Computed values

Formula & Symmetry & System & Functional & Result \\
\hline
InGaN2 & No. 8 & - & DFT-LDA & average volume per atom 13 A^3/atom \\
PdNiGe2 & No. 26 & - & DFT (PBE) & density of electronic states g(E) within roughly 0.2 eV on either side of the Fermi level 0.300 states/eV per atom \\
molybdenum ditelluride (MoTe2) & - & freestanding sheet, +1% biaxial strain in its plane & HSE06 hybrid DFT & theoretical minimum vertical band gap 1.702 eV \\
CoNi2Pd & P2/m & - & SevenNet-l3i5 (machine-learned potential) & ΔEf 0.1 eV/atom \\